Simulation summary

[ωB97M-V/SMD//B3LYP-D4 with 12 explicit outer waters] the aqueous equilibrium [In(H2O)6]³⁺ + NH2OH ⇌ [In(NH2OH)(H2O)5]³⁺ + H2O, ligand, in any protonation state: hydroxylamine (remark: this method missed its lab check; the method's mean absolute error on like measurements is 1.8 log units): log10 of the binding constant at 25 °C = 3.7, standard Gibbs energy of reaction at 25 °C = -21.0 kJ/mol
[DLPNO-CCSD(T)/CBS//B3LYP-D4 plus ωB97M-V/SMD solvation with no outer waters] reaction of [Al(HO₂)(H₂O)₅]²⁺ with HO₂⁻ in water to give [Al(HO₂)₂(H₂O)₄]⁺ and H₂O, ligand, in any protonation state: peroxide (remark: the same calculation in ωB97M-V/SMD missed its lab check; the method's mean absolute error on like measurements is 9.5 log units): log10 of the binding constant at 25 °C = 17.1
[r2SCAN-D4/SMD//B3LYP-D4 with no outer waters] aqueous complexation of the [Cu(H₂O)₄]⁺ cation by the CH₂N₅⁻ anion to produce [Cu(CH₂N₅)(H₂O)] + 3 H₂O, ligand, in any protonation state: 5-aminotetrazolate (remark: the same calculation in ωB97M-V/SMD missed its lab check; the method's mean absolute error on like measurements is 8.8 log units): log10 of the binding constant at 25 °C = 11.9
[ωB97M-V/SMD//B3LYP-D4 with 12 explicit outer waters plus a DLPNO-CCSD(T) correction found without them] aqueous complexation of [Ru(H₂O)₆]²⁺ by C₂H₇NO yielding [Ru(C₂H₇NO)(H₂O)₄]²⁺ + 2 H₂O, ligand, in any protonation state: ethanolamine (remark: the same calculation in ωB97M-V/SMD missed its lab check; the method's mean absolute error on like measurements is 2.3 log units; a structure keeps a stray imaginary mode): log10 of the binding constant at 25 °C = 11.5
[PBE0-D3(BJ)/SMD//B3LYP-D4 with no outer waters] [GaF₂(H₂O)₄]⁺ + F⁻ ⇌ [GaF₃(H₂O)₃] + H₂O in water (remark: the same calculation in ωB97M-V/SMD missed its lab check; the method's mean absolute error on like measurements is 8.8 log units): log10 of the binding constant at 25 °C = 17.4
[r2SCAN-D4/SMD//B3LYP-D4 with 12 explicit outer waters] formation of [In(C₃H₄N₂)(H₂O)₅]³⁺ from [In(H₂O)₆]³⁺ and C₃H₄N₂ in water with loss of H₂O, ligand, in any protonation state: imidazole (remark: the same calculation in ωB97M-V/SMD missed its lab check; the method's mean absolute error on like measurements is 1.9 log units): log10 of the binding constant at 25 °C = 5.3
[ωB97M-V/SMD//B3LYP-D4 with 12 explicit outer waters] formation of [Fe(C₃H₃NS)(H₂O)₅]³⁺ from [Fe(H₂O)₆]³⁺ and C₃H₃NS in water with loss of H₂O, ligand, in any protonation state: thiazole (remark: this method missed its lab check; the method's mean absolute error on like measurements is 1.8 log units): log10 of the binding constant at 25 °C = 1.3, standard Gibbs energy of reaction at 25 °C = -7.2 kJ/mol
[PBE0-D3(BJ)/SMD//B3LYP-D4 with 12 explicit outer waters] reaction [Co(H₂O)₆]²⁺ + C₃H₆NO₃⁻ ⇌ [Co(C₃H₆NO₃)(H₂O)₄]⁺ + 2 H₂O in aqueous solution, ligand, in any protonation state: L-serinate (remark: the same calculation in ωB97M-V/SMD missed its lab check; the method's mean absolute error on like measurements is 2.2 log units): log10 of the binding constant at 25 °C = 11.0
[r2SCAN-D4/SMD//B3LYP-D4 with no outer waters] solution equilibrium Cl^- + [Cr(H₂O)₆]^3+ <=> [CrCl(H₂O)₅]^2+ + H₂O with water as the solvent (remark: the same calculation in ωB97M-V/SMD missed its lab check; the method's mean absolute error on like measurements is 8.8 log units): log10 of the binding constant at 25 °C = 12.6
[PBE0-D3(BJ)/SMD//B3LYP-D4 with 12 explicit outer waters] reaction of [Co(H₂O)₆]²⁺ with C₂H₃N₃ in water to give [Co(C₂H₃N₃)(H₂O)₅]²⁺ and H₂O, ligand, in any protonation state: 1,2,3-triazole (remark: the same calculation in ωB97M-V/SMD missed its lab check; the method's mean absolute error on like measurements is 2.2 log units): log10 of the binding constant at 25 °C = 2.0
[r2SCAN-D4/SMD//B3LYP-D4 with no outer waters] [Ru(H₂O)₆]^3+ + C₇H₃NO₄^2- = [Ru(C₇H₃NO₄)(H₂O)₃]^+ + 3 H₂O (aqueous), ligand, in any protonation state: dipicolinate (remark: the same calculation in ωB97M-V/SMD missed its lab check; the method's mean absolute error on like measurements is 8.8 log units): log10 of the binding constant at 25 °C = 41.0
[PBE0-D3(BJ)/SMD//B3LYP-D4 with no outer waters] the aqueous equilibrium [Sr(H2O)9]²⁺ + H3SiO4⁻ ⇌ [Sr(H3SiO4)(H2O)6]⁺ + 3 H2O, ligand, in any protonation state: silicate (remark: the same calculation in ωB97M-V/SMD missed its lab check; the method's mean absolute error on like measurements is 8.8 log units): log10 of the binding constant at 25 °C = 6.3
[r2SCAN-D4/SMD//B3LYP-D4 with 12 explicit outer waters] [Fe(H₂O)₆]³⁺(aq) + C₂H₂N₃⁻(aq) ⇌ [Fe(C₂H₃N₃)(OH)(H₂O)₄]²⁺(aq) + H₂O, ligand, in any protonation state: 1,2,4-triazole (remark: the same calculation in ωB97M-V/SMD missed its lab check; the method's mean absolute error on like measurements is 1.9 log units): log10 of the binding constant at 25 °C = 8.2
[PBE0-D3(BJ)/SMD//B3LYP-D4 with 12 explicit outer waters] the aqueous equilibrium [In(H2O)6]³⁺ + H2P2O7²⁻ ⇌ [In(H2P2O7)(H2O)5]⁺ + H2O, ligand, in any protonation state: pyrophosphate (remark: the same calculation in ωB97M-V/SMD missed its lab check; the method's mean absolute error on like measurements is 2.2 log units): log10 of the binding constant at 25 °C = 5.6
[ωB97M-V/SMD//B3LYP-D4 with 12 explicit outer waters] the aqueous equilibrium [Au(H2O)4]³⁺ + C2H4NO2⁻ ⇌ [Au(C2H5NO2)(OH)(H2O)2]²⁺ + H2O, ligand, in any protonation state: glycinate (remark: this method missed its lab check; the method's mean absolute error on like measurements is 1.8 log units; a structure keeps a stray imaginary mode): log10 of the binding constant at 25 °C = 19.4, standard Gibbs energy of reaction at 25 °C = -110.5 kJ/mol
[ωB97M-V/SMD//B3LYP-D4 with 12 explicit outer waters plus a DLPNO-CCSD(T) correction found without them] solution equilibrium Br^- + [In(H₂O)₆]^3+ <=> [InBr(H₂O)₅]^2+ + H₂O with water as the solvent (remark: the same calculation in ωB97M-V/SMD missed its lab check; the method's mean absolute error on like measurements is 2.3 log units): log10 of the binding constant at 25 °C = 4.3
[LC-ωPBE-D3(BJ)/SMD//B3LYP-D4 with no outer waters] reaction of [Co(H₂O)₆]²⁺ with HO₂⁻ in water to give [Co(HO₂)(H₂O)₅]⁺ and H₂O, ligand, in any protonation state: peroxide (remark: the same calculation in ωB97M-V/SMD missed its lab check; the method's mean absolute error on like measurements is 8.8 log units): log10 of the binding constant at 25 °C = 11.1
[ωB97M-V/C-PCM//B3LYP-D4 with no outer waters] reaction of [Co(H₂O)₆]²⁺ with CH₄N₂S in water to give [Co(CH₄N₂S)(H₂O)₅]²⁺ and H₂O, ligand, in any protonation state: thiourea (remark: the same calculation in ωB97M-V/SMD missed its lab check): log10 of the binding constant at 25 °C = -0.3
[LC-ωPBE-D3(BJ)/SMD//B3LYP-D4 with no outer waters] formation of [Au(C₆H₄N₃)(H₂O)] from [Au(H₂O)₂]⁺ and C₆H₄N₃⁻ in aqueous solution with loss of H₂O, ligand, in any protonation state: benzotriazole (remark: the same calculation in ωB97M-V/SMD missed its lab check; the method's mean absolute error on like measurements is 8.8 log units): log10 of the binding constant at 25 °C = 19.7
[PBE0-D3(BJ)/SMD//B3LYP-D4 with 12 explicit outer waters] [Al(H₂O)₆]³⁺(aq) + C₆H₅O₃⁻(aq) ⇌ [Al(C₆H₅O₃)(H₂O)₄]²⁺(aq) + 2 H₂O, ligand, in any protonation state: maltolate (remark: the same calculation in ωB97M-V/SMD missed its lab check; the method's mean absolute error on like measurements is 2.2 log units): log10 of the binding constant at 25 °C = 13.4
[PBE0-D3(BJ)/SMD//B3LYP-D4 with 12 explicit outer waters] binding of HO₂⁻ to [Zn(HO₂)₂(H₂O)₃] in water to give [Zn(HO₂)₃(H₂O)₂]⁻ and H₂O, ligand, in any protonation state: peroxide (remark: the same calculation in ωB97M-V/SMD missed its lab check; the method's mean absolute error on like measurements is 2.2 log units): log10 of the binding constant at 25 °C = -0.9
[ωB97M-V/C-PCM//B3LYP-D4 with no outer waters] [Ru(H₂O)₆]³⁺(aq) + C₇H₅O₂⁻(aq) ⇌ [Ru(C₇H₅O₂)(H₂O)₅]²⁺(aq) + H₂O, ligand, in any protonation state: benzoate (remark: the same calculation in ωB97M-V/SMD missed its lab check): log10 of the binding constant at 25 °C = 25.8
[r2SCAN-D4/SMD//B3LYP-D4 with 12 explicit outer waters] reaction of [Co(NH₃)₃(H₂O)₃]²⁺ with NH₃ in water to give [Co(NH₃)₄(H₂O)₂]²⁺ and H₂O (remark: the same calculation in ωB97M-V/SMD missed its lab check; the method's mean absolute error on like measurements is 1.9 log units): log10 of the binding constant at 25 °C = 1.8
[r2SCAN-D4/SMD//B3LYP-D4 with 12 explicit outer waters] solution equilibrium F^- + [Co(H₂O)₆]^3+ <=> [CoF(H₂O)₅]^2+ + H₂O with water as the solvent (remark: the same calculation in ωB97M-V/SMD missed its lab check; the method's mean absolute error on like measurements is 1.9 log units): log10 of the binding constant at 25 °C = 5.2
[PBE0-D3(BJ)/SMD//B3LYP-D4 with 12 explicit outer waters] [Ru(H₂O)₆]³⁺(aq) + C₃H₆NO₂⁻(aq) ⇌ [Ru(C₃H₆NO₂)(H₂O)₄]²⁺(aq) + 2 H₂O, ligand, in any protonation state: β-alaninate (remark: the same calculation in ωB97M-V/SMD missed its lab check; the method's mean absolute error on like measurements is 2.2 log units): log10 of the binding constant at 25 °C = 17.0
[r2SCAN-D4/SMD//B3LYP-D4 with 12 explicit outer waters] aqueous complexation of the [Cu(H₂O)₄]⁺ cation by the C₃H₆NO₂⁻ anion to produce [Cu(C₃H₆NO₂)(H₂O)] + 3 H₂O, ligand, in any protonation state: β-alaninate (remark: the same calculation in ωB97M-V/SMD missed its lab check; the method's mean absolute error on like measurements is 1.9 log units): log10 of the binding constant at 25 °C = 7.4
[ωB97M-V/SMD//B3LYP-D4 with no outer waters] solution-phase equilibrium SO₄²⁻ + [Sn(H₂O)₅]²⁺ ⇌ [Sn(SO₄)(H₂O)₃]⁰ + 2 H₂O (solvent: water), ligand, in any protonation state: sulfate (remark: this method missed its lab check; the method's mean absolute error on like measurements is 8.1 log units): log10 of the binding constant at 25 °C = 14.4, standard Gibbs energy of reaction at 25 °C = -82.5 kJ/mol
[PBE0-D3(BJ)/SMD//B3LYP-D4 with 12 explicit outer waters] reaction of [Fe(CN)(H₂O)₅]²⁺ with CN⁻ in water to give [Fe(CN)₂(H₂O)₄]⁺ and H₂O, ligand, in any protonation state: cyanide (remark: the same calculation in ωB97M-V/SMD missed its lab check; the method's mean absolute error on like measurements is 2.2 log units; a structure keeps a stray imaginary mode): log10 of the binding constant at 25 °C = 5.8
[PBE0-D3(BJ)/SMD//B3LYP-D4 with 12 explicit outer waters] [Bi(H₂O)₈]³⁺(aq) + C₆H₄N₃⁻(aq) ⇌ [Bi(C₆H₅N₃)(OH)(H₂O)₆]²⁺(aq) + H₂O, ligand, in any protonation state: benzotriazole (remark: the same calculation in ωB97M-V/SMD missed its lab check; the method's mean absolute error on like measurements is 2.2 log units): log10 of the binding constant at 25 °C = 5.0
[DLPNO-CCSD(T)/CBS//B3LYP-D4 plus ωB97M-V/SMD solvation with no outer waters] aqueous ligand exchange [SnF₂(H₂O)₄]²⁺ + F⁻ → [SnF₃(H₂O)₃]⁺ + H₂O (remark: the same calculation in ωB97M-V/SMD missed its lab check; the method's mean absolute error on like measurements is 9.5 log units): log10 of the binding constant at 25 °C = 29.9
[r2SCAN-D4/SMD//B3LYP-D4 with no outer waters] the aqueous equilibrium [SnCl4(H2O)2] + Cl⁻ ⇌ [SnCl5(H2O)]⁻ + H2O (remark: the same calculation in ωB97M-V/SMD missed its lab check; the method's mean absolute error on like measurements is 8.8 log units): log10 of the binding constant at 25 °C = 10.8
[ωB97M-V/C-PCM//B3LYP-D4 with no outer waters] the aqueous equilibrium [Ru(H2O)6]²⁺ + C3H3N2⁻ ⇌ [Ru(C3H4N2)(OH)(H2O)4]⁺ + H2O, ligand, in any protonation state: pyrazole (remark: the same calculation in ωB97M-V/SMD missed its lab check): log10 of the binding constant at 25 °C = 20.4